rutile germania, Ir substituting for Ge | DD-RSH-CAM | emission FWHM at room temperature for electron capture in charge state +1 0.67 eV
ordered Mg<sub>0.5</sub>Zn<sub>0.5</sub>O (space group Pmc2<sub>1</sub>), Ce substituting for Zn, an ordered alloy | DFT-HSE06 (remark: not checked against measurements) | emission FWHM at room temperature for electron capture in charge state +2 0.72 eV